DFT results

Q: What does HSE06 give for F on O's site next to a vacancy of O in α-quartz SiO2 in P3221 (in its lowest form at each charge) (remark: not checked against measurements)?
A: The relaxation volume (charge +1, Fermi level at the valence band top) is -16.5 Å³, the relaxation volume (charge +1, Fermi level at the conduction band bottom) is 0.3 Å³, the slope of the formation energy with tensile biaxial strain in the (001) plane (charge +1, Fermi level at the valence band top) is 66 meV/%, the slope of the formation energy with tensile strain under uniaxial stress along [100] (charge +1, Fermi level at the valence band top, minimum over orientations) is 4 meV/% and the slope of the formation energy with tensile strain under uniaxial stress along [100] (charge +1, Fermi level at the valence band top, maximum over orientations) is 70 meV/%.

Task: estimate the r²SCAN result for Ti on Si's site paired with interstitial Si in TiSi2 (titanium disilicide) in Cmcm, #63 (lowest such form found).
Answer: relaxation volume (108-site supercell) 24.7 Å³

Q: What does r²SCAN give for Ga incorporated on the Si sublattice in 3C-silicon carbide in F-43m, #216 (in its lowest form at each charge) (remark: not checked against measurements)?
A: The relaxation volume (charge 0) is 4.2 Å³, the slope of the formation energy with tensile biaxial strain in the (001) plane (charge 0) is -81 meV/%, the slope of the formation energy with tensile strain under uniaxial stress along [110] (charge 0, minimum over orientations) is -66 meV/% and the slope of the formation energy with tensile strain under uniaxial stress along [110] (charge 0, maximum over orientations) is -20 meV/%.

Q: What does HSE06 give for N on As's site next to a vacancy of As in CuAu-I ordered InGaAs2 in P-4m2 (an ordered alloy, in the lowest form on its migration path) (remark: a rival form or path lies close; not checked against measurements)?
A: The relaxation volume (charge +1, Fermi level at the valence band top) is -38.6 Å³ and the relaxation volume (charge +1, Fermi level at the conduction band bottom) is -22.0 Å³.